DFT results

SCAN run on CoCrCl6 (space group R-3) finished: density of states within about 0.2 eV of the Fermi energy = 0.596 states/eV per atom, spin polarisation near the Fermi level = -90.95 %, maximum atom-resolved spin moment = 2.714 μ_B
LDA run on Ga3AlPBi3 (space group Pmm2) finished: density of states within about 0.2 eV of the Fermi energy = 0.056 states/eV per atom